[hybrid DFT (HSE06)] V_O defect in the interface region of a-SiO2 on a-InGaZnO4, interface model 2, 3.2 Å into the amorphous InGaZnO4 from interface 1 (remark: one site in one model; shallow levels aren't counted; a nearby site is lower; a lower state of another sort isn't counted; a lower structure may be missing): stable charge state q at EF = EV (amorphous InGaZnO4) = 2 e, stable charge q with the Fermi energy at the amorphous InGaZnO4 conduction-band edge = 0.00 e
[hybrid DFT (HSE06)] O-site N near the a-Al2O3/a-InGaZnO4 interface, 6.5 Å into the amorphous InGaZnO4 from interface 1 (remark: one site in one model; shallow levels aren't counted; includes a wider rearrangement of the stack): stable charge state q at EF = EV (amorphous InGaZnO4) = 4 e, stable charge q with the Fermi energy at the amorphous InGaZnO4 conduction-band edge = -1 e